Computed values

H-terminated Ge(100)-(2×1), one H per dimer atom, with 3.1 HCl per nm² adsorbed, removal of one surface atom as GeCl2(g), lateral cell area of 1.28 nm² / rev-vdW-DF2//r2SCAN+rVV10 (remark: not checked against measurements; a rebuilt layer, which a real surface needn't reach; an upper bound) / energy required for removal at the least strongly held site found, any ligands being taken from the surface 0.76 eV